Calculated properties

Within HSE06, a neutral arsenic-on-sodium antisite defect in AsKNa2S4 (I-42m, no. 121) (32-atom cell) (remark: doubtful) is found to have a theoretical widest band gap in the vicinity of the Fermi level of 1.489 eV.